Simulation summary

According to DFT (r2SCAN), ScTiNiCu (F-43m) has a Sc 3d electron count per atom (filled states) of 2.0, a centroid of the occupied Sc 3d PDOS (E_F = 0) of -2.36 eV, a Ti 3d electron count per atom (filled states) of 2.9, a centroid of the occupied Ti 3d PDOS (E_F = 0) of -1.88 eV, a Ni 3d electron count per atom (filled states) of 8.8 and a centroid of the occupied Ni 3d PDOS (E_F = 0) of -2.28 eV. At the DFT (r2SCAN) level, Sr2CaAu4Ga3 (P-4m2) shows a reflectance (λ = 450 nm) of 57 %, a reflectance (λ = 550 nm) of 60 %, a reflectance (λ = 633 nm) of 65 % and a reflectance (λ = 650 nm) of 66 %.